Computed values

With BEEF-vdW, on RPBE's structures, we obtain for a (110) slab of HfZr₂Ni₄Sb₄ (I4̄2m, #121) (slab: large) an E_ads(C) from BEEF-vdW of 2.04 eV. With BEEF-vdW, on RPBE's structures, we obtain for the (210) surface of NiRhAs (Pnma) (slab: large) an E_ads(C) from BEEF-vdW of 2.40 eV, an adsorption energy ΔE_ads of CH₃ calculated with the BEEF-vdW functional of 0.74 eV and a BEEF-vdW adsorption energy of C relative to that of CH₃ of 1.67 eV. With BEEF-vdW, on RPBE's structures, we obtain for the (0001) surface of Mg2IrAl (P63/mmc) an E_ads(C) from BEEF-vdW of 3.03 eV, an adsorption energy ΔE_ads of CH₃ calculated with the BEEF-vdW functional of 0.86 eV and a BEEF-vdW adsorption energy of C relative to that of CH₃ of 2.16 eV.